DFT results

With r²SCAN+SOC, we obtain for ZrTiAs (I4/mmm) (external pressure of 10 GPa) a density of states within about 0.2 eV of the Fermi energy of 0.456 states/eV per atom.
With HSE06, we obtain for Ca₂Pt₂Sn (Immm) a lowest zone-center optical phonon frequency (negative if imaginary) of 78.99 cm-1.
Calculations on Bi4P2S3 (P-3m1) with HSE06+D3 (remark: without LO-TO splitting) yield a highest phonon wavenumber at q = 0 (without LO–TO splitting) of 285 cm-1.
With rigid-ion Morse (force field), we obtain for ordered Sr₀.₅Ca₀.₅O (P4/mmm) (external pressure of 2 GPa) (remark: without LO-TO splitting) a highest phonon wavenumber at q = 0 (without LO–TO splitting) of 509 cm-1.
With r²SCAN+SOC, we obtain for W₂IrNi (Pmm2) (uniaxial strain ε = -3% along [100]) a mean atomic volume of 14 Å^3/atom.
With PBEsol, we obtain for SnPbSi₂O₈ (Cmmm) (remark: without LO-TO splitting) a highest phonon wavenumber at q = 0 (without LO–TO splitting) of 794 cm-1.
With PBEsol, we obtain for TiNb2CN2 (I4/mmm) a compression modulus of 295 GPa.
With revPBE0+SOC, we obtain for MgZrF₆ (R3̄) a mean atomic volume of 16 Å^3/atom.
Calculations on Sr₂Y₂CuAgSe₆ (Amm2) with r²SCAN+SOC (remark: doubtful: it includes the strain energy of another functional's geometry) yield a heat of formation of -1.8 eV/atom.
Calculations on TiSnPtS₆ (P3m1) with rev-vdW-DF2 yield a calculated direct band gap of 0.452 eV.
Calculations on alpha-As₂Se₃ with r²SCAN+D3(BJ) yield a lowest zone-center optical phonon frequency (negative if imaginary) of 19.12 cm-1.
With HSE06, we obtain for SrZn2O3 (Immm) (-3% biaxial strain in the (001) plane) a calculated direct band gap of 3.694 eV.
Calculations on Fe3CoSn8 (P422) with r2SCAN yield a lowest zone-center optical phonon frequency (negative if imaginary) of 72.97 cm-1.
With vdW-DF3-opt2, we obtain for InAl₂NAs₂ (P3m1) ((0001) plane strained biaxially by +1.5%) an E_strained − E_unstrained of 4.468 meV/atom and an average in-plane normal stress (+ tensile, − compressive) of 2.368 GPa.
With PET-OMAD-S (machine-learned potential), we obtain for Zn2AsBr (P-4m2) a lowest zone-center optical phonon frequency (negative if imaginary) of 47.48 cm-1.
With r2SCAN, we obtain for MgC₂ (P4₂/mnm) a mean atomic volume of 13 Å^3/atom.